{"formula": "Al(111) [Fm-3m]/SrCuAs(11-20) [P6₃/mmc], lattice match 4", "xc": "r2SCAN+rVV10", "shortest distance across [Å]": 2.50, "interface dipole [eV]": 0.900}
{"formula": "film of Nd₂O₂Se(01-11) [P-3m1] on SrTiO₃(100) [Pm-3m]", "xc": "r2SCAN+rVV10 with HSE06 band edges", "remark": "4f levels left out", "valence offset (film less substrate) [eV]": 1.62, "conduction offset (film less substrate) [eV]": 1.27}
{"formula": "TiSe₂(0001) [P-3m1]/AlGaN₂(010) [Pmc2₁] [wurtzite (10-10)]", "xc": "r2SCAN+rVV10 with HSE06 band edges", "remark": "this method failed a lab check: a barrier's change between two metals on one substrate", "electron barrier [eV]": 2.95, "hole barrier [eV]": 1.44}
{"formula": "Pt(111) [Fm-3m]/Hf₂N₂S(0001) [P-3m1], lattice match 2", "xc": "r2SCAN+rVV10", "shortest distance across [Å]": 2.04, "interface dipole [eV]": 1.08}
{"formula": "R3m MoS2(0001) on P42/mnm GeO2(100), fit 2", "xc": "r2SCAN+rVV10 with HSE06 band edges", "valence offset (film less substrate) [eV]": 3.37, "conduction offset (film less substrate) [eV]": 1.03}
{"formula": "Nb5Si3 on Si(001)", "xc": "r2SCAN with HSE06 band edges", "electron barrier [eV]": 0.421, "hole barrier [eV]": 0.698}
{"formula": "MoP(10-10) [P-6m2]/Ag₃PS₄(010) [Pmn2₁]", "xc": "r2SCAN+rVV10 with HSE06 band edges", "remark": "this method failed a lab check: a barrier's change between two metals on one substrate", "electron barrier [eV]": 1.07, "hole barrier [eV]": 1.23}
{"formula": "Cs(110) [Im-3m]/La₂Hf₂O₇(110) [Fd-3m]", "xc": "r2SCAN+rVV10 with HSE06 band edges", "remark": "this method failed a lab check: a barrier's change between two metals on one substrate", "electron barrier [eV]": 0.982, "hole barrier [eV]": 4.92}
{"formula": "Al0.6875Ga0.3125N/Al0.1875Ga0.8125N on GaN(0001)", "xc": "HSE06+SOC", "electron barrier from the first layer into the second [eV]": -0.602, "calculated first layer's gap [eV]": 4.45, "calculated second layer's gap [eV]": 3.57}
{"formula": "AlSb/Hg₀.₅Zn₀.₅Te heterojunction, coherently strained to (110)-oriented AlSb", "xc": "HSE06+SOC", "remark": "this method failed a lab check: barrier for electrons", "electron barrier from the first layer into the second [eV]": -0.749}
{"formula": "AuBe5-type ZrNi₅", "sg": "F-43m", "xc": "r2SCAN", "largest atomic moment [μB]": 0.70, "magnetisation [T]": 0.25, "size of the spin polarisation at Fermi level [%]": 61, "lead of parallel spins over the best other order [meV per magnetic atom]": 63}
{"formula": "YSb(100) [Fm-3m]/BaAgP(10-10) [P6₃/mmc]", "xc": "r2SCAN+rVV10", "remark": "this method failed a lab check: work of separation", "work of separation [J/m²]": 1.10}
{"formula": "LuTaO₄(11-1) [P2/c]/CaBr₂(010) [Pnnm], lattice match 2", "xc": "r2SCAN+rVV10", "work of separation [J/m²]": 0.454, "shortest distance across [Å]": 2.28, "interface dipole [eV]": -0.618}
{"formula": "R-3 Pd20Te7(01-12) on Imma MgB7(010)", "xc": "r2SCAN+rVV10", "remark": "this method failed a lab check: work of separation", "work of separation [J/m²]": 2.77}
{"formula": "MoS₂(0001) [R3m]/AgScO₂(0001) [R-3m]", "xc": "r2SCAN+rVV10", "work of separation [J/m²]": 1.02, "shortest distance across [Å]": 2.33, "interface dipole [eV]": 0.723}
{"formula": "interface between Al₃Tl and a-HfSiO₄", "xc": "r2SCAN with HSE06 band edges", "remark": "a learned potential made the glass; doubtful", "hole barrier [eV]": 4.89}
{"formula": "TmMg(110) [Pm-3m]/Ge₂Sb₂Te₅(0001) [P-3m1]", "xc": "r2SCAN+rVV10", "shortest distance across [Å]": 2.67, "interface dipole [eV]": -0.466}
{"formula": "HfMo₂(100) [Fd-3m]/Ir₃Si₄(100) [Pnma]", "xc": "r2SCAN+rVV10", "work of separation [J/m²]": 4.54, "shortest distance across [Å]": 2.39, "contact potential [eV]": -0.743}
{"formula": "Ti(0001) [P6₃/mmc]/DyCl₃(010) [Cmcm], lattice match 2", "xc": "r2SCAN+rVV10 with HSE06 band edges", "remark": "this method failed a lab check: a barrier's change between two metals on one substrate; 4f levels left out", "electron barrier [eV]": 0.196, "hole barrier [eV]": 4.59}
{"formula": "Mo₂GaC(0001) [P6₃/mmc]/SrZnF₄(101) [I4₁/a]", "xc": "r2SCAN+rVV10", "remark": "this method failed a lab check: work of separation", "work of separation [J/m²]": 1.82}
{"formula": "Al(111) [Fm-3m]/TlInTe₂(110) [I4/mcm], lattice match 2", "xc": "r2SCAN+rVV10", "remark": "this method failed a lab check: work of separation", "work of separation [J/m²]": 0.376}
{"formula": "Pt(111) [Fm-3m]/NdGa₂(0001) [P6/mmm]", "xc": "r2SCAN+rVV10", "work of separation [J/m²]": 4.25, "shortest distance across [Å]": 2.73, "contact potential [eV]": 2.29}
{"formula": "interface between MgMo and a-HfO₂", "xc": "r2SCAN", "remark": "a learned potential made the glass; this method failed a lab check: effective work function on HfO₂", "effective work function [eV]": 3.33}
{"formula": "film of GeS(100) [Pnma] on PbS(100) [Fm-3m], lattice match 4", "xc": "r2SCAN+rVV10 with HSE06 band edges", "valence offset (film less substrate) [eV]": -0.343, "conduction offset (film less substrate) [eV]": 0.902}